lithium copper plutonium sulfide (LiCuPuS3) (P2_1/m) by r2SCAN → calculated bandgap 0.00 eV
MgBe2Se3 (Cc) by GW (G0W0 from r²SCAN) → calculated bandgap 4.40 eV
scandium chromium gallium carbide (Sc2CrGaC) (P4/mmm) by r2SCAN → calculated bandgap 0.00 eV
zirconium titanium carbide (ZrTiC2) (R-3m) by HSE06 → calculated bandgap 0.00 eV